DFT results

formula, symmetry, method, electron effective mass [m_0]
rhombohedral Rb2ScIO6, R-3m, r2SCAN, 2.50